Sr-Ca-Mg compound SrCa<sub>4</sub>Mg [P4/mmm, tetragonal] by DFT (PBEsol) -> elastic tensor component C<sub>33</sub> 19.85 GPa, elastic tensor component C<sub>44</sub> 14.00 GPa, Drude plasma energy ħω_p averaged over directions 3.255 eV, unscreened plasma energy in the basal plane 3.483 eV, c-axis unscreened plasma energy 2.743 eV, direction-averaged resistivity scaling figure of merit (ρ<sub>0λ</sub>) 17.27 10⁻¹⁶ Ω m²
LaCu<sub>2</sub>P<sub>2</sub> (lanthanum copper phosphide) [I4/mmm, tetragonal] by DFT (PBEsol) -> elastic tensor component C<sub>33</sub> 130.4 GPa, elastic tensor component C<sub>44</sub> 49.38 GPa, Drude plasma energy ħω_p averaged over directions 4.564 eV, unscreened plasma energy in the basal plane 3.672 eV, c-axis unscreened plasma energy 5.958 eV, direction-averaged resistivity scaling figure of merit (ρ<sub>0λ</sub>) 16.42 10⁻¹⁶ Ω m²
Ta-Pd-Al compound TaPd<sub>6</sub>Al [P4/mmm, tetragonal] by DFT (PBEsol) -> elastic tensor component C<sub>33</sub> 303.0 GPa, elastic tensor component C<sub>44</sub> 121.4 GPa, Poisson's ratio from the Hill-averaged bulk and shear moduli 0.297, polycrystalline longitudinal sound velocity 5.352 km/s, speed of sound (shear waves, polycrystal) 2.877 km/s, Debye temperature from elastic constants 391.3 K
Ta-Cu-Al compound Ta<sub>3</sub>Cu<sub>2</sub>Al<sub>3</sub> [P3m1, trigonal] by DFT (PBEsol) -> elastic tensor component C<sub>33</sub> 276.8 GPa, elastic tensor component C<sub>44</sub> 47.22 GPa, Poisson's ratio from the Hill-averaged bulk and shear moduli 0.319, polycrystalline longitudinal sound velocity 4.659 km/s, speed of sound (shear waves, polycrystal) 2.402 km/s, Debye temperature from elastic constants 316.4 K
Sc<sub>4</sub>C<sub>2</sub>SbP [P-6m2, hexagonal] by DFT (PBEsol) -> elastic tensor component C<sub>33</sub> 220.5 GPa, elastic tensor component C<sub>44</sub> 70.93 GPa, Poisson's ratio from the Hill-averaged bulk and shear moduli 0.287, polycrystalline longitudinal sound velocity 6.396 km/s, speed of sound (shear waves, polycrystal) 3.493 km/s, Debye temperature from elastic constants 456.5 K
B<sub>3</sub>N<sub>2</sub>P [P3m1, trigonal] by DFT (PBEsol) -> elastic tensor component C<sub>33</sub> 668.3 GPa, elastic tensor component C<sub>44</sub> 179.4 GPa, Poisson's ratio from the Hill-averaged bulk and shear moduli 0.201, empirically estimated Vickers hardness 28.51 GPa, polycrystalline longitudinal sound velocity 12.34 km/s, speed of sound (shear waves, polycrystal) 7.550 km/s
BaAgSi (barium silver silicide) [P6<sub>3</sub>/mmc, hexagonal] by DFT (PBEsol) -> elastic tensor component C<sub>33</sub> 70.11 GPa, elastic tensor component C<sub>44</sub> 21.71 GPa, Drude plasma energy ħω_p averaged over directions 4.354 eV, unscreened plasma energy in the basal plane 5.159 eV, c-axis unscreened plasma energy 1.912 eV, direction-averaged resistivity scaling figure of merit (ρ<sub>0λ</sub>) 14.47 10⁻¹⁶ Ω m²
Ru-Ag-Cu compound Ru<sub>3</sub>AgCu<sub>2</sub> [P4/mmm, tetragonal] by DFT (PBEsol) -> elastic tensor component C<sub>33</sub> 256.6 GPa, elastic tensor component C<sub>44</sub> 99.36 GPa, Drude plasma energy ħω_p averaged over directions 6.727 eV, unscreened plasma energy in the basal plane 7.756 eV, direction-averaged resistivity scaling figure of merit (ρ<sub>0λ</sub>) 5.036 10⁻¹⁶ Ω m², basal-plane ρλ 3.850 10⁻¹⁶ Ω m²